Calculated properties

amorphous In-Ga-Zn oxide (In:Ga:Zn = 5:1:6), Zn atom (bonded to 4 O; 3.74 Å from the defect) at an O vacancy (charge 0; the missing O was bonded to 4 Zn; nearest metals Zn at 1.5 Å, Zn at 1.6 Å, Zn at 1.7 Å, Zn at 2.9 Å and Zn at 3.2 Å) | LAK on r²SCAN geometries (remark: such values missed their lab check; a learned potential made the glass) | quadrupole coupling C_Q of ⁶⁷Zn 23.8 MHz
amorphous In-Zn oxide (In:Zn = 1:1), Zn atom (bonded to 4 O; 3.69 Å from the defect) at an O vacancy with one H 2.2 Å away (charge -1; as H on metal; the missing O was bonded to 2 In and 1 Zn; the metals nearest to the vacant site are In at 1.6 Å, In at 1.8 Å, Zn at 2.3 Å, In at 3.2 Å and In at 3.3 Å) | HSE06 on r²SCAN geometries (remark: such values missed their lab check; a learned potential made the glass; the structure isn't a minimum in HSE06; it may ionize in a larger cell; metals trap two of the electrons, and in HSE06 such forms are almost never as stable as charge +1) | quadrupole coupling C_Q of ⁶⁷Zn -21.0 MHz
a-InZnO (In:Zn = 1:5), Zn atom (bonded to 3 O; to 4 O without the defect; 3.11 Å from the defect) at an O vacancy holding one H (charge +1; as H on metal; the missing O was bonded to 4 Zn; nearest metals Zn at 1.9 Å, Zn at 2.0 Å, Zn at 2.1 Å, Zn at 2.1 Å and Zn at 3.5 Å) | r2SCAN meta-GGA (remark: such values missed their lab check; a learned potential made the glass) | quadrupole coupling C_Q of ⁶⁷Zn 56.8 MHz | field-gradient asymmetry η 0.15
amorphous 2:1:3 indium-gallium-zinc oxide, Zn atom (bonded to 4 O; 2.47 Å from the defect) at interstitial H (charge +1; as a hydroxyl; nearest metals Zn at 2.3 Å, Zn at 2.5 Å, Zn at 2.5 Å, Zn at 2.6 Å and Ga at 2.8 Å) | HSE06 on r²SCAN geometries (remark: such values missed their lab check; a learned potential made the glass) | quadrupole coupling C_Q of ⁶⁷Zn -26.6 MHz
amorphous In-Zn oxide (In:Zn = 2:1), Zn atom (bonded to 3 O; to 4 O without the defect; 1.99 Å from the defect) at an O vacancy with one H 2.8 Å away (charge -1; as H on metal; the missing O was bonded to 3 In; the metals nearest to the vacant site are In at 1.4 Å, Zn at 2.0 Å, Zn at 2.4 Å, In at 2.5 Å and Zn at 3.2 Å) | r2SCAN meta-GGA (remark: such values missed their lab check; a learned potential made the glass; the structure isn't a minimum in HSE06; it may ionize in a larger cell; metals trap two of the electrons, and in HSE06 such forms are almost never as stable as charge +1) | quadrupole coupling C_Q of ⁶⁷Zn 19.8 MHz | field-gradient asymmetry η 0.67
amorphous 3:2:1 indium-gallium-zinc oxide, Zn atom (bonded to 5 O; 3.54 Å from the defect) at an O vacancy holding one H (charge +1; as H on metal; the missing O was bonded to 2 In, 1 Ga and 1 Zn; nearest metals In at 2.0 Å, In at 2.1 Å, Ga at 2.7 Å, Zn at 2.9 Å and Zn at 3.0 Å) | LAK on r²SCAN geometries (remark: such values missed their lab check; a learned potential made the glass) | quadrupole coupling C_Q of ⁶⁷Zn 7.5 MHz
a-InZnO (In:Zn = 1:3), Zn atom (neighbours O at 1.94, 2.00 and 2.04 Å; H at 1.58 Å; nearest metal Zn at 2.95 Å; 1.58 Å from the defect) at interstitial H (charge -1; as H on metal; nearest metals Zn at 1.6 Å, In at 1.9 Å, Zn at 2.4 Å, Zn at 3.1 Å and Zn at 3.4 Å) | LAK on r²SCAN geometries (remark: such values missed their lab check; a learned potential made the glass; usually not the lowest form at this charge; the sign means little, as η is near 1) | quadrupole coupling C_Q of ⁶⁷Zn 16.1 MHz | field-gradient asymmetry η 0.90
a-GaZnO (Ga:Zn = 1:1), Zn atom (neighbours O at 1.95, 2.00 and 2.00 Å; H at 1.73 Å; nearest metal Ga at 2.93 Å; 1.73 Å from the defect) at an O vacancy holding one H (charge +1; as H on metal; the missing O was bonded to 1 Ga and 3 Zn; nearest metals Zn at 1.7 Å, Zn at 2.0 Å, Ga at 2.1 Å, Zn at 2.9 Å and Ga at 3.4 Å) | HSE06 on r²SCAN geometries (remark: such values missed their lab check; a learned potential made the glass) | quadrupole coupling C_Q of ⁶⁷Zn 25.1 MHz | field-gradient asymmetry η 0.47
a-GaZnO (Ga:Zn = 1:2), Zn atom (bonded to 4 O at 1.90 to 2.20 Å), non-defective cell, melt-quench realization 3 | HSE06 on r²SCAN geometries (remark: such values missed their lab check; a learned potential made the glass) | quadrupole coupling C_Q of ⁶⁷Zn 21.5 MHz
amorphous 4:1:1 indium-gallium-zinc oxide, Zn atom (bonded to 4 O; to 5 O without the defect; 2.50 Å from the defect) at an O vacancy (charge 0; the missing O was bonded to 3 In and 2 Zn; nearest metals In at 1.5 Å, In at 2.3 Å, In at 2.4 Å, Zn at 2.4 Å and Zn at 2.5 Å) | LAK on r²SCAN geometries (remark: such values missed their lab check; a learned potential made the glass) | quadrupole coupling C_Q of ⁶⁷Zn 16.4 MHz
amorphous 1:1:2 indium-gallium-zinc oxide, Zn atom (bonded to 4 O; 3.64 Å from the defect) at an O vacancy (charge +2; the missing O was bonded to 4 In; nearest metals In at 2.3 Å, In at 2.4 Å, In at 2.4 Å, Zn at 2.8 Å and In at 3.3 Å) | r2SCAN meta-GGA (remark: such values missed their lab check; a learned potential made the glass; includes a lasting rearrangement of the glass) | quadrupole coupling C_Q of ⁶⁷Zn 25.7 MHz | field-gradient asymmetry η 0.63
amorphous 1:3:6 indium-gallium-zinc oxide, Zn atom (bonded to 4 O; 3.13 Å from the defect) at an O vacancy (charge +2; the missing O was bonded to 3 In and 1 Zn; nearest metals Zn at 2.4 Å, In at 2.4 Å, In at 2.5 Å, In at 2.7 Å and In at 2.9 Å) | LAK on r²SCAN geometries (remark: such values missed their lab check; a learned potential made the glass; includes a lasting rearrangement of the glass) | quadrupole coupling C_Q of ⁶⁷Zn 26.0 MHz
amorphous Ga-Zn oxide (Ga:Zn = 1:5), Zn atom (bonded to 3 O and 1 H; to 4 O without the defect; 1.68 Å from the defect) at an O vacancy with one H 2.1 Å away (charge -1; as H on metal; the missing O was bonded to 1 Ga and 2 Zn; the metals nearest to the vacant site are Ga at 1.4 Å, Zn at 1.7 Å, Zn at 1.7 Å, Zn at 2.9 Å and Ga at 3.2 Å) | r2SCAN meta-GGA (remark: such values missed their lab check; a learned potential made the glass; metals trap two of the electrons, and in HSE06 such forms are almost never as stable as charge +1; the sign means little, as η is near 1) | quadrupole coupling C_Q of ⁶⁷Zn -20.8 MHz | field-gradient asymmetry η 0.98
a-InZnO (In:Zn = 1:2), Zn atom (bonded to 4 O; 3.16 Å from the defect) at an O vacancy (charge +2; the missing O was bonded to 2 In and 2 Zn; nearest metals Zn at 2.3 Å, Zn at 2.3 Å, In at 2.7 Å, In at 3.0 Å and Zn at 3.0 Å) | r2SCAN meta-GGA (remark: such values missed their lab check; a learned potential made the glass) | quadrupole coupling C_Q of ⁶⁷Zn 20.7 MHz | field-gradient asymmetry η 0.57
amorphous 1:3:2 indium-gallium-zinc oxide, Zn atom (bonded to 5 O; 2.54 Å from the defect) at interstitial H (charge +1; as a hydroxyl; nearest metals Ga at 2.3 Å, Zn at 2.4 Å, Zn at 2.5 Å, Zn at 2.7 Å and Ga at 2.9 Å) | LAK on r²SCAN geometries (remark: such values missed their lab check; a learned potential made the glass; includes a lasting rearrangement of the glass) | quadrupole coupling C_Q of ⁶⁷Zn -16.4 MHz
amorphous 1:2:1 indium-gallium-zinc oxide, Zn atom (bonded to 4 O; 1.57 Å from the defect) at an O vacancy (charge 0; the missing O was bonded to 1 In and 2 Zn; nearest metals Zn at 1.6 Å, In at 1.6 Å, Zn at 1.9 Å, Ga at 3.4 Å and Ga at 3.6 Å) | r2SCAN meta-GGA (remark: such values missed their lab check; a learned potential made the glass) | quadrupole coupling C_Q of ⁶⁷Zn 22.3 MHz | field-gradient asymmetry η 0.46
amorphous 3:1:1 indium-gallium-zinc oxide, Zn atom (bonded to 4 O; 2.57 Å from the defect) at an O vacancy (charge +2; the missing O was bonded to 2 In and 2 Zn; nearest metals In at 2.0 Å, In at 2.2 Å, Zn at 2.6 Å, Zn at 2.9 Å and Zn at 3.1 Å) | HSE06 on r²SCAN geometries (remark: such values missed their lab check; a learned potential made the glass; includes a lasting rearrangement of the glass) | quadrupole coupling C_Q of ⁶⁷Zn 28.1 MHz
non-crystalline InGaZnO4 formed by cooling at 270 kelvin per picosecond, Zn atom (neighbours O at 2.00, 2.01 and 2.02 Å; H at 1.68 Å; nearest metal Zn at 3.05 Å; 1.68 Å from the defect) at two interstitial H from a split H2 (charge 0; as one H on metal and a hydroxyl; the metals nearest to either H are Zn at 1.7 Å, In at 2.1 Å, Zn at 2.5 Å, Zn at 2.5 Å and In at 2.7 Å) | r2SCAN meta-GGA (remark: such values missed their lab check; a learned potential made the glass) | quadrupole coupling C_Q of ⁶⁷Zn -6.7 MHz | field-gradient asymmetry η 0.13
amorphous 1:1:4 indium-gallium-zinc oxide, Zn atom (bonded to 4 O; 3.39 Å from the defect) at an O vacancy (charge +2; the missing O was bonded to 1 Ga and 2 Zn; nearest metals Zn at 2.1 Å, Zn at 2.3 Å, Ga at 2.9 Å, Zn at 3.1 Å and Zn at 3.2 Å) | r2SCAN meta-GGA (remark: such values missed their lab check; a learned potential made the glass) | quadrupole coupling C_Q of ⁶⁷Zn 20.5 MHz | field-gradient asymmetry η 0.53
a-GaZnO (Ga:Zn = 2:1), Zn atom (with a share of the trapped electrons; neighbours O at 1.93, 1.97 and 2.16 Å; nearest metal Ga at 2.37 Å; 4.59 Å from the defect) at an O vacancy holding one H (charge -1; as H on metal; the missing O was bonded to 2 Ga and 1 Zn; nearest metals Zn at 1.8 Å, Ga at 1.8 Å, Ga at 2.4 Å, Ga at 3.0 Å and Ga at 3.2 Å) | r2SCAN meta-GGA (remark: such values missed their lab check; a learned potential made the glass; it may ionize in a larger cell; metals trap two of the electrons) | quadrupole coupling C_Q of ⁶⁷Zn 13.5 MHz | field-gradient asymmetry η 0.64
amorphous In-Zn oxide (In:Zn = 5:1), Zn atom (bonded to 4 O; 2.24 Å from the defect) at interstitial H (charge -1; as a hydroxyl; nearest metals Zn at 2.2 Å, In at 2.3 Å, In at 2.6 Å, In at 2.8 Å and In at 3.4 Å) | r2SCAN meta-GGA (remark: such values missed their lab check; a learned potential made the glass; it may ionize in a larger cell; metals trap two of the electrons, and in HSE06 such forms are almost never as stable as charge +1) | quadrupole coupling C_Q of ⁶⁷Zn -21.1 MHz | field-gradient asymmetry η 0.54
amorphous 2:1:1 indium-gallium-zinc oxide, Zn atom (neighbours O at 1.90, 1.92 and 2.15 Å; H at 1.70 Å; nearest metal In at 2.88 Å; 1.7 Å from the defect) at an O vacancy holding one H (charge -1; as H on metal; the missing O was bonded to 3 In and 1 Zn; nearest metals Zn at 1.7 Å, In at 1.9 Å, In at 2.0 Å, In at 2.4 Å and Ga at 3.7 Å) | r2SCAN meta-GGA (remark: such values missed their lab check; a learned potential made the glass; it may ionize in a larger cell; metals trap two of the electrons, and in HSE06 such forms are almost never as stable as charge +1) | quadrupole coupling C_Q of ⁶⁷Zn 30.7 MHz | field-gradient asymmetry η 0.68
amorphous In-Ga-Zn oxide (In:Ga:Zn = 2:1:2), Zn atom (bonded to 4 O; 3.88 Å from the defect) at an O vacancy with one H 2.2 Å away (charge -1; as H on metal; the missing O was bonded to 3 In and 1 Ga; the metals nearest to the vacant site are Ga at 1.6 Å, In at 2.2 Å, In at 2.5 Å, In at 2.5 Å and Ga at 3.4 Å) | LAK on r²SCAN geometries (remark: such values missed their lab check; a learned potential made the glass; it may ionize in a larger cell; metals trap two of the electrons, and in HSE06 such forms are almost never as stable as charge +1) | quadrupole coupling C_Q of ⁶⁷Zn 18.0 MHz
amorphous 10:1:1 indium-gallium-zinc oxide, Zn atom (bonded to 5 O; to 4 O without the defect; 3.89 Å from the defect) at an O vacancy holding two H (charge 0; as two H on metals; the missing O was bonded to 3 In and 1 Ga; nearest metals Ga at 1.8 Å, In at 2.3 Å, In at 2.4 Å, In at 2.5 Å and In at 3.6 Å) | r2SCAN meta-GGA (remark: such values missed their lab check; a learned potential made the glass; includes a lasting rearrangement of the glass) | quadrupole coupling C_Q of ⁶⁷Zn 17.8 MHz | field-gradient asymmetry η 0.78